r²SCAN shifted to the HSE06 gap predicts that CdNa4Si2Se6 in C2 has an onset of direct absorption at 1 per μm of 3.60 eV, a theoretical onset above band gap of 0.41 eV, an onset of direct absorption at 10 per μm of 3.84 eV, a direct absorption at 589 nm of 0.00 per μm and an efficiency of an ideal solar cell 0.5 μm thick by direct absorption of 0.9 %.

r²SCAN+rVV10 shifted to the HSE06 gap gives K2LaP2S7 in P21/c an onset of direct absorption at 1 per μm of 3.72 eV, a theoretical onset above band gap of 0.34 eV, an onset of direct absorption at 10 per μm of 4.25 eV, a direct absorption at 589 nm of 0.00 per μm and an efficiency of an ideal solar cell 0.5 μm thick by direct absorption of 0.9 %.

r²SCAN+rVV10 shifted to the HSE06 gap predicts that BiSbCl6 in P1 has an onset of direct absorption at 1 per μm of 3.61 eV, a theoretical onset above band gap of 0.17 eV, an onset of direct absorption at 10 per μm of 4.03 eV, a direct absorption at 589 nm of 0.00 per μm and an efficiency of an ideal solar cell 0.5 μm thick by direct absorption of 0.8 %.

r²SCAN+U shifted to the HSE06 gap gives Ni3K2F8 in C2/m an onset of direct absorption at 1 per μm of 6.41 eV, a theoretical onset above band gap of 0.40 eV, an onset of direct absorption at 10 per μm of 7.97 eV, a direct absorption at 589 nm of 0.00 per μm and an efficiency of an ideal solar cell 0.5 μm thick by direct absorption of 0.0 %.